Simulation summary

When the Sc(Hf)–H(i) center in monoclinic hafnium(IV) oxide (charge 0, C1 symmetry) is calculated with RPBE at r2SCAN's lattice, the hydrogen–oxygen bond distance in the defect center is 0.991 Å and the H...O separation between the hydrogen of the defect and the closest acceptor it points towards is 1.799 Å.